At the PBE level, Ge incorporated on the Al sublattice in AlGa3In2As6 (P3m1) (1 out of 4) (remark: doubtful: the moment doesn't fit the electron count, so bands are partly filled on this k-mesh) shows a total magnetic moment per cell of 0.528 μB and a maximum spin magnetic moment on a single atom of 0.065 μB.
At the PBE level, N substituting for O (2-fold site) in CuAlSnO4 (Imma) (4.17% N) shows a total magnetic moment per cell of 1.632 μB and a maximum spin magnetic moment on a single atom of 0.259 μB.
At the PBEsol level, a neutral Cl vacancy defect in PtK2Cl4 (P4/mmm) (28-atom host supercell) shows a total magnetic moment per cell of 1 μB and a maximum spin magnetic moment on a single atom of 0.419 μB.
At the PBEsol level, In incorporated on the W sublattice in a sheet of WTe2 (x_In = 8.33%) shows a total magnetic moment per cell of 0.991 μB and a maximum spin magnetic moment on a single atom of 0.123 μB.
According to r²SCAN, Sb incorporated on the Si sublattice in SnTiSi2O8 (Immm) (1 out of 6) (remark: doubtful) has a total magnetic moment per cell of 0.333 μB and a maximum spin magnetic moment on a single atom of 0.216 μB.
According to r²SCAN, Cl incorporated on the S sublattice (site 1 of 3) in ordered Sn0.5Ge0.5S1.5Se0.5 (P1) (1 out of 18) has a total magnetic moment per cell of 1 μB and a maximum spin magnetic moment on a single atom of 0.159 μB.
At the PBE+D3(BJ) level, neutral H in an interstitial position in 2H-WSe2 (biaxial ε∥ = +0.8% on (0001), 24 atoms/cell) (remark: doubtful) shows a total magnetic moment per cell of 0.089 μB and a maximum spin magnetic moment on a single atom of 0.013 μB.
According to PBEsol, a neutral Si vacancy defect (site 3 of 3) in ZrSi3O8 (P3) (36-atom host supercell) has a total magnetic moment per cell of 2 μB and a maximum spin magnetic moment on a single atom of 0.374 μB.
According to LDA, a neutral Cd vacancy in wurtzite CdS (P63mc) (36-atom cell) (remark: doubtful: the moment doesn't fit the electron count, so bands are partly filled on this k-mesh) has a total magnetic moment per cell of 0.500 μB and a maximum spin magnetic moment on a single atom of 0.120 μB.
At the PBEsol level, a neutral Y vacancy defect in InYO3 (R32) (30-atom host supercell) shows a total magnetic moment per cell of 2.998 μB and a maximum spin magnetic moment on a single atom of 0.524 μB.
According to r2SCANh, Bi incorporated on the Te sublattice in MoSeTe (P-6m2) (1 out of 8) (remark: doubtful: the k-mesh, or the interpolation on it, may be too coarse) has a total magnetic moment per cell of 0.000 μB and a maximum spin magnetic moment on a single atom of 0.000 μB.
At the PBE level, N incorporated on the O sublattice (site 3 of 6) in Zn2MgO3 (P3m1) (x_N = 16.7%) shows a total magnetic moment per cell of 0.952 μB.